DFT results

Within DFT-r2SCAN, migration of the palladium interstitial in cubic wolfram (Pm-3n) (remark: this method missed its lab check) is found to have an E_saddle,max − E_sub of 7.38 eV.